Relaxed structures from a DFT study of Zr(C2H4)I3 adsorbed on Al-terminated D023-ZrAl3(110)

They can include metastable forms and reference structures, such as a clean host or a free molecule. Learned potentials proposed many of the starting structures, and made any amorphous part.

A slab (Al66C2H4I3Zr19), relaxed in rev-vdW-DF2 with the first 48 atoms held:
94
Lattice="12.1265 0 0 -0.2084 12.1247 0 0 0 25" pbc="T T F"
Al 6.063 0 6
Al 0.993 1.01 6
Al 8.05 2.021 6
Al 2.979 3.031 6
Al 10.036 4.042 6
Al 4.966 5.052 6
Al -0.104 6.062 6
Al 6.952 7.073 6
Al 1.882 8.083 6
Al 8.938 9.094 6
Al 3.869 10.104 6
Al 10.925 11.114 6
Al 3.529 0.505 7.417
Zr 10.662 1.439 7.417
Zr 5.437 2.602 7.417
Al 0.444 3.537 7.417
Al 7.502 4.546 7.417
Zr 2.508 5.481 7.417
Zr 9.41 6.644 7.417
Al 4.416 7.579 7.417
Al 11.474 8.588 7.417
Zr 6.481 9.523 7.417
Zr 1.256 10.685 7.417
Al 8.389 11.62 7.417
Al 6.063 0 8.834
Al 0.993 1.01 8.834
Al 8.05 2.021 8.834
Al 2.979 3.031 8.834
Al 10.036 4.042 8.834
Al 4.966 5.052 8.834
Al -0.104 6.062 8.834
Al 6.952 7.073 8.834
Al 1.882 8.083 8.834
Al 8.938 9.094 8.834
Al 3.869 10.104 8.834
Al 10.925 11.114 8.834
Zr 3.451 0.581 10.25
Al 10.584 1.516 10.25
Al 5.515 2.525 10.25
Zr 0.522 3.46 10.25
Zr 7.423 4.623 10.25
Al 2.43 5.558 10.25
Al 9.488 6.567 10.25
Zr 4.495 7.502 10.25
Zr 11.396 8.665 10.25
Al 6.403 9.599 10.25
Al 1.334 10.608 10.25
Zr 8.467 11.543 10.25
Al 6.067 0.002 11.616
Al 8.049 2.024 11.574
Al 10.027 4.057 11.555
Al -0.105 6.067 11.582
Al 1.881 8.084 11.579
Al 3.872 10.105 11.569
Al 0.989 1.009 11.679
Al 2.973 3.018 11.693
Al 4.983 5.058 11.703
Al 6.938 7.06 11.734
Al 8.943 9.11 11.723
Al 10.904 11.101 11.72
Zr 10.638 1.471 13.029
Zr 2.501 5.494 13.025
Zr 9.426 6.655 13.037
Zr 6.469 9.536 13.046
Zr 1.267 10.668 13.04
Zr 5.457 2.588 13.108
Al 7.448 4.645 13.315
Al 3.459 0.554 13.382
Al 0.505 3.482 13.386
Al 4.521 7.484 13.382
Al 11.406 8.668 13.424
Al 8.416 11.595 13.411
Al 10.059 4.089 14.204
Al -0.093 6.077 14.226
Al 1.889 8.071 14.23
Al 3.861 10.066 14.213
Al 8.103 2.049 14.285
Al 5.827 12.092 14.372
Al 0.956 0.993 14.453
Al 2.936 3.061 14.539
Al 8.942 9.141 14.537
Al 10.897 11.128 14.535
Al 4.869 5.001 14.594
Al 6.993 7.133 14.707
Zr 5.657 2.725 16.135
C 6.584 6.28 16.518
C 5.48 5.213 16.606
H 7.56 5.837 16.781
H 4.517 5.673 16.9
I 8.369 2.912 17.067
H 6.391 7.1 17.233
I 5.552 12.087 17.158
I 2.966 2.757 17.294
H 5.672 4.528 17.484

A slab (Al66C2H4I3Zr19), relaxed in rev-vdW-DF2 with the first 48 atoms held:
94
Lattice="12.1265 0 0 -0.2084 12.1247 0 0 0 25" pbc="T T F"
Al 6.063 0 6
Al 0.993 1.01 6
Al 8.05 2.021 6
Al 2.979 3.031 6
Al 10.036 4.042 6
Al 4.966 5.052 6
Al -0.104 6.062 6
Al 6.952 7.073 6
Al 1.882 8.083 6
Al 8.938 9.094 6
Al 3.869 10.104 6
Al 10.925 11.114 6
Al 3.529 0.505 7.417
Zr 10.662 1.439 7.417
Zr 5.437 2.602 7.417
Al 0.444 3.537 7.417
Al 7.502 4.546 7.417
Zr 2.508 5.481 7.417
Zr 9.41 6.644 7.417
Al 4.416 7.579 7.417
Al 11.474 8.588 7.417
Zr 6.481 9.523 7.417
Zr 1.256 10.685 7.417
Al 8.389 11.62 7.417
Al 6.063 0 8.834
Al 0.993 1.01 8.834
Al 8.05 2.021 8.834
Al 2.979 3.031 8.834
Al 10.036 4.042 8.834
Al 4.966 5.052 8.834
Al -0.104 6.062 8.834
Al 6.952 7.073 8.834
Al 1.882 8.083 8.834
Al 8.938 9.094 8.834
Al 3.869 10.104 8.834
Al 10.925 11.114 8.834
Zr 3.451 0.581 10.25
Al 10.584 1.516 10.25
Al 5.515 2.525 10.25
Zr 0.522 3.46 10.25
Zr 7.423 4.623 10.25
Al 2.43 5.558 10.25
Al 9.488 6.567 10.25
Zr 4.495 7.502 10.25
Zr 11.396 8.665 10.25
Al 6.403 9.599 10.25
Al 1.334 10.608 10.25
Zr 8.467 11.543 10.25
Al 6.068 0.003 11.591
Al 8.05 2.026 11.551
Al 10.043 4.04 11.585
Al -0.103 6.057 11.59
Al 1.877 8.081 11.561
Al 3.863 10.093 11.622
Al 0.997 1.01 11.696
Al 2.979 3.032 11.685
Al 4.992 5.064 11.734
Al 6.95 7.071 11.708
Al 8.954 9.108 11.72
Al 10.92 11.098 11.708
Zr 10.676 1.435 13.046
Zr 5.439 2.584 13.006
Zr 2.521 5.458 13.043
Zr 9.428 6.63 13.045
Zr 6.474 9.536 13.034
Zr 1.26 10.669 13.048
Al 3.487 0.54 13.206
Al 0.527 3.458 13.415
Al 7.396 4.625 13.437
Al 11.411 8.646 13.417
Al 8.449 11.567 13.403
Al 4.498 7.497 13.467
Al 8.062 2.05 14.191
Al 10.046 4.035 14.235
Al -0.082 6.046 14.241
Al 1.879 8.05 14.203
Al 5.888 12.119 14.286
Al 3.895 10.108 14.377
Al 6.968 7.092 14.517
Al 8.941 9.105 14.53
Al 10.906 11.095 14.523
Al 0.972 1.001 14.609
Al 2.998 3.081 14.614
Al 4.98 5.072 14.778
Zr 3.601 0.782 16.04
C 4.743 4.262 16.641
C 3.611 3.224 16.685
H 5.713 3.782 16.848
H 2.656 3.709 16.96
I 6.358 0.78 17.052
I 3.418 10.075 17.099
I 1.026 0.929 17.416
H 4.584 5.048 17.398
H 3.772 2.515 17.542

A slab (Al66C2H4I3Zr19), relaxed in rev-vdW-DF2 with the first 48 atoms held:
94
Lattice="12.1265 0 0 -0.2084 12.1247 0 0 0 25" pbc="T T F"
Al 6.063 0 6
Al 0.993 1.01 6
Al 8.05 2.021 6
Al 2.979 3.031 6
Al 10.036 4.042 6
Al 4.966 5.052 6
Al -0.104 6.062 6
Al 6.952 7.073 6
Al 1.882 8.083 6
Al 8.938 9.094 6
Al 3.869 10.104 6
Al 10.925 11.114 6
Al 3.529 0.505 7.417
Zr 10.662 1.439 7.417
Zr 5.437 2.602 7.417
Al 0.444 3.537 7.417
Al 7.502 4.546 7.417
Zr 2.508 5.481 7.417
Zr 9.41 6.644 7.417
Al 4.416 7.579 7.417
Al 11.474 8.588 7.417
Zr 6.481 9.523 7.417
Zr 1.256 10.685 7.417
Al 8.389 11.62 7.417
Al 6.063 0 8.834
Al 0.993 1.01 8.834
Al 8.05 2.021 8.834
Al 2.979 3.031 8.834
Al 10.036 4.042 8.834
Al 4.966 5.052 8.834
Al -0.104 6.062 8.834
Al 6.952 7.073 8.834
Al 1.882 8.083 8.834
Al 8.938 9.094 8.834
Al 3.869 10.104 8.834
Al 10.925 11.114 8.834
Zr 3.451 0.581 10.25
Al 10.584 1.516 10.25
Al 5.515 2.525 10.25
Zr 0.522 3.46 10.25
Zr 7.423 4.623 10.25
Al 2.43 5.558 10.25
Al 9.488 6.567 10.25
Zr 4.495 7.502 10.25
Zr 11.396 8.665 10.25
Al 6.403 9.599 10.25
Al 1.334 10.608 10.25
Zr 8.467 11.543 10.25
Al 6.061 0.001 11.575
Al 8.066 2.011 11.557
Al 10.042 4.04 11.584
Al -0.103 6.063 11.581
Al 1.883 8.085 11.564
Al 3.871 10.107 11.612
Al 1.008 1.018 11.724
Al 2.966 3.011 11.718
Al 4.965 5.052 11.68
Al 6.941 7.068 11.696
Al 8.943 9.116 11.712
Al 10.918 11.097 11.732
Zr 5.469 2.587 13.022
Zr 2.489 5.489 13.04
Zr 9.424 6.642 13.034
Zr 1.283 10.671 13.031
Zr 10.672 1.447 13.054
Zr 6.455 9.546 13.108
Al 11.397 8.681 13.34
Al 8.492 11.559 13.33
Al 3.507 0.532 13.4
Al 0.524 3.465 13.428
Al 7.444 4.612 13.39
Al 4.462 7.511 13.372
Al 8.089 2.048 14.204
Al 10.049 4.053 14.228
Al 12.012 6.062 14.236
Al 1.847 8.075 14.211
Al 6.079 0.068 14.297
Al 3.836 10.069 14.367
Al 1.05 1.01 14.541
Al 2.996 3.001 14.533
Al 4.947 5.018 14.455
Al 6.976 7.037 14.55
Al 8.896 8.975 14.596
Al 11.033 11.15 14.695
Zr 6.601 9.773 16.139
H 8.396 10.988 16.437
C 8.91 9.987 16.486
C 10.402 10.348 16.47
H 11.02 9.455 16.663
I 6.448 0.426 17.086
I 3.797 9.61 17.123
I 6.744 7.061 17.303
H 10.629 11.076 17.271
H 8.607 9.515 17.458

A slab (Al66C2H4I3Zr19), relaxed in rev-vdW-DF2 with the first 48 atoms held:
94
Lattice="12.1265 0 0 -0.2084 12.1247 0 0 0 25" pbc="T T F"
Al 6.063 0 6
Al 0.993 1.01 6
Al 8.05 2.021 6
Al 2.979 3.031 6
Al 10.036 4.042 6
Al 4.966 5.052 6
Al -0.104 6.062 6
Al 6.952 7.073 6
Al 1.882 8.083 6
Al 8.938 9.094 6
Al 3.869 10.104 6
Al 10.925 11.114 6
Al 3.529 0.505 7.417
Zr 10.662 1.439 7.417
Zr 5.437 2.602 7.417
Al 0.444 3.537 7.417
Al 7.502 4.546 7.417
Zr 2.508 5.481 7.417
Zr 9.41 6.644 7.417
Al 4.416 7.579 7.417
Al 11.474 8.588 7.417
Zr 6.481 9.523 7.417
Zr 1.256 10.685 7.417
Al 8.389 11.62 7.417
Al 6.063 0 8.834
Al 0.993 1.01 8.834
Al 8.05 2.021 8.834
Al 2.979 3.031 8.834
Al 10.036 4.042 8.834
Al 4.966 5.052 8.834
Al -0.104 6.062 8.834
Al 6.952 7.073 8.834
Al 1.882 8.083 8.834
Al 8.938 9.094 8.834
Al 3.869 10.104 8.834
Al 10.925 11.114 8.834
Zr 3.451 0.581 10.25
Al 10.584 1.516 10.25
Al 5.515 2.525 10.25
Zr 0.522 3.46 10.25
Zr 7.423 4.623 10.25
Al 2.43 5.558 10.25
Al 9.488 6.567 10.25
Zr 4.495 7.502 10.25
Zr 11.396 8.665 10.25
Al 6.403 9.599 10.25
Al 1.334 10.608 10.25
Zr 8.467 11.543 10.25
Al 6.057 0.007 11.551
Al 8.049 2.025 11.579
Al 10.033 4.042 11.581
Al 12.018 6.065 11.56
Al 1.884 8.087 11.597
Al 3.864 10.105 11.647
Al 1.009 1.015 11.688
Al 2.977 3.03 11.68
Al 4.976 5.071 11.723
Al 6.93 7.059 11.721
Al 8.938 9.093 11.689
Al 10.916 11.096 11.711
Zr 10.647 1.448 13.022
Zr 5.449 2.602 13.042
Zr 2.485 5.498 13.034
Zr 9.408 6.628 13.042
Zr 6.471 9.548 13.032
Zr 1.277 10.67 13.079
Al 3.489 0.553 13.37
Al 0.523 3.455 13.351
Al 7.426 4.621 13.436
Al 4.435 7.561 13.386
Al 11.397 8.658 13.405
Al 8.486 11.548 13.421
Al 6.123 0.037 14.173
Al 8.066 2.031 14.226
Al 10.039 4.029 14.232
Al 11.996 6.034 14.199
Al 1.844 8.058 14.332
Al 0.896 0.971 14.494
Al 3.027 3.079 14.507
Al 6.907 7.083 14.542
Al 8.91 9.07 14.477
Al 3.971 10.102 14.483
Al 4.957 5.097 14.551
Al 10.924 11.14 14.629
Zr 1.802 10.676 16.203
H 5.119 10.695 16.48
C 4.181 10.163 16.699
I 1.936 1.65 16.929
H 4.399 9.099 16.869
I 1.541 7.869 17.088
I 11.141 10.855 17.358
C 3.396 10.839 17.763
H 3.767 11.821 18.066
H 3.118 10.221 18.626
